Computed values

crystal, system, functional, remark, result
adsorbed Ir cluster of 2 atoms on fluorinated alpha-Al2O3 (0001) having 15.3 F/nm² in bridging positions, "lowest form found, unreacted with the surface", r2SCAN+rVV10, this method missed its lab check, binding energy per atom against isolated adatoms (positive if bound) 2.03 eV; energy to detach one atom as an isolated adatom 4.06 eV; energy per atom relative to the bulk metal 5.29 eV; binding energy per atom against free atoms (positive if bound) 2.29 eV
monoclinic zirconium dioxide, "Te substitutional on O (Te_O), charge -1, spin 1/2, on the O site with 3 Zr at a mean 2.09 Å, about C1 symmetry, nucleus: Zr with 7 O at 2.04 to 2.39 Å and 1 Te at 3.41 Å, 4.12 Å from the atom with the most spin", PBEsol on HSE06 geometries, not checked against measurements, quadrupole coupling eQVzz/h of ⁹¹Zr 30.1 MHz
gas-phase formation of MoOCl2I2 and HCl from MoOCl3I and HI by protonolysis, -, r2SCAN-D4//ωB97X-D3(BJ), the same calculation in ωB97M-V missed its lab check on transition metals' reaction enthalpies, reaction enthalpy at 298 K 4.6 kJ/mol
"cubic rocksalt (B1) AlN with strontium and silicon substituting 4.17% and 4.17% of the cations, respectively", "stress-free, one quasi-random Al44Sr2Si2N48 cell", HSE06 on r2SCAN+rVV10 geometries, the same calculation in r2SCAN+rVV10 missed its lab check, energy relative to the wurtzite phase 412.0 meV per formula unit
O_3≡Si• defect near the SiO2/Si(001) interface (model 3), "3.6 Å into the amorphous SiO2 from interface 2, total charge 0, reaction: Si-H + HCl → Si-Cl + H2", r2SCAN+rVV10 + transition-state theory with a kT/h prefactor, one path at one site in one model; not checked against measurements, log10 of the zero-point-corrected forward rate per second (at 125 °C) -6.0; log10 of the zero-point-corrected forward rate per second (at 400 °C) 2.0; log10 of the zero-point-corrected reverse rate per second (at 125 °C) -13.3; log10 of the zero-point-corrected reverse rate per second (at 400 °C) -2.3
V_O + 2F defect close to the orthorhombic Hf0.5Zr0.5O2(100)/amorphous Al2O3 interface, 0.0 Å into the amorphous Al2O3 from interface 1, DFT (r2SCAN), one site in one model; includes a wider rearrangement of the stack; not checked against measurements, binding energy (positive if bound) relative to 2 free F atoms (charge +1 before and after) 9.06 eV
the reaction Rh(hfac)* + O* → Rh* + CF3C(O)2CHC(CF3)O* on Rh(100), hfac: hexafluoroacetylacetonate, optB88-vdW//rev-vdW-DF2, "the same calculation in rev-vdW-DF2 missed its lab check; a bond is so stretched that an adsorbate may be little more than its pieces; the saddle is only one stage's, and another may be higher; the barrier may be too low, as DFT didn't follow the whole path; the barrier may be far too high, as the path may not begin at the reactant's lowest pose; DFT didn't follow the whole path", activation barrier from the separately adsorbed reactants 1.43 eV
clean (001) face of HfO2 in the monoclinic phase, "surface Hf atom (bonded to 5 O and H, and to C of the adsorbate; 0.8 Å below the adsorbate-free surface's top heavy atom) beside intact adsorbed AlEt3, coverage 0.95 per nm²", r2SCAN+rVV10, "the surface is metastable, as it has a lower form; at best metastable, as a reacted form is lower", shortest bond length Hf-O 1.98 Å; longest bond length Hf-O 2.43 Å; bond length Hf-H 2.32 Å; bond length Hf-C (to the adsorbate) 2.48 Å
gaseous CHI, name: iodomethylene, binary-encounter-Bethe (BEB) theory on G0W0 levels//ωB97X-D3(BJ), not checked against measurements; a ground state's spin is unsure, "electron-impact ionization rate coefficient (Maxwellian electrons, kT = 2 eV) 3.7e-16 m³/s; electron-impact ionization rate coefficient (Maxwellian electrons, kT = 3 eV) 2.6e-15 m³/s; electron-impact ionization rate coefficient (Maxwellian electrons, kT = 5 eV) 1.5e-14 m³/s; electron-impact ionization rate coefficient (Maxwellian electrons, kT = 10 eV) 6.7e-14 m³/s"
wurtzite aluminum nitride, "Si-O pair (Si_Al–O_N), charge -1, spin 1/2, about Cs symmetry, nucleus: Si with 3 N at 1.83 to 1.96 Å, part of the defect and with the most spin", PBEsol on HSE06 geometries, the isotropic part lacks core polarization, isotropic ²⁹Si hyperfine coupling a 66.3 MHz; axial ²⁹Si hyperfine coupling b (A∥ = a + 2b) -23.0 MHz
"Ge-doped GaP (F-43m, 6.25% of P sites substituted, 1.5×10²¹ cm⁻³)", "periodic array of neutral dopants, at the undoped r2SCAN lattice, no spin-orbit coupling", TASK on r2SCAN geometries, not checked against measurements, Fermi level below the valence band edge (undoped host with as many holes in rigid bands) 0.356 eV; density of states at the Fermi level (undoped host with as many holes in rigid bands) 6.9e+21 per eV per cm³
amorphous In-Ga-O with In:Ga = 1:2, "O atom (bonded to 1 In and 2 Ga; 3.23 Å from the defect) at an O vacancy with one H 2.3 Å away (charge -1; as H on metal; the missing O was bonded to 1 In and 3 Ga; the metals nearest to the vacant site are Ga at 1.6 Å, Ga at 1.7 Å, Ga at 2.3 Å, In at 2.7 Å and Ga at 3.3 Å)", HSE06 on r2SCAN geometries, "such values missed their lab check; a learned potential made the glass; metals trap two of the electrons, and in HSE06 such forms are almost never as stable as charge +1", quadrupole coupling C_Q of ¹⁷O 5.70 MHz